Calculated properties

GaIr17La27 (P1, #1) | r²SCAN (remark: the magnetic order is undecided) | maximum on-site magnetic moment 0.03 Bohr magnetons | μ_0M 0.02 T | absolute DOS spin polarization at E_F 7 %
AlTe8Se7O32 (P1) | r2SCANh (remark: the magnetic order is undecided) | maximum on-site magnetic moment 0.17 Bohr magnetons | μ_0M 0.02 T
Mn4FeAl5 (P4/m) | r²SCAN | maximum on-site magnetic moment 3.15 Bohr magnetons | μ_0M 0.00 T | absolute DOS spin polarization at E_F 0.00 % | lowest energy among non-FM spin configurations, referenced to FM -50 meV per magnetic atom
Ba24MnSi7O40 (I-4m2) | r2SCAN0 (remark: the magnetic order is undecided) | maximum on-site magnetic moment 2.37 Bohr magnetons | μ_0M 0.03 T
MoNb17Ti6O36 (P1, #1) | r²SCAN (remark: the magnetic order is undecided) | maximum on-site magnetic moment 0.43 Bohr magnetons | μ_0M 0.01 T | lowest energy among non-FM spin configurations, referenced to FM 0.0 meV per magnetic atom
Cr2Mg28BiCaO32 (Cm, #8) | HSE (remark: the magnetic order is undecided) | maximum on-site magnetic moment 3.03 Bohr magnetons | μ_0M 0.02 T | lowest energy among non-FM spin configurations, referenced to FM -14 meV per magnetic atom
FeTbSi (P4/nmm, #129) | r²SCAN (remark: 4f moments left out) | maximum on-site magnetic moment 2.36 Bohr magnetons | μ_0M 0.00 T | absolute DOS spin polarization at E_F 0.00 % | lowest energy among non-FM spin configurations, referenced to FM -35 meV per magnetic atom [measured: saturation moment per atom = 1.37 μB (PbFCl type)]
NiNa2KO2 (I4/mmm, #139) | r²SCAN (remark: the magnetic order is undecided) | maximum on-site magnetic moment 0.80 Bohr magnetons | μ_0M 0.00 T | lowest energy among non-FM spin configurations, referenced to FM -0.2 meV per magnetic atom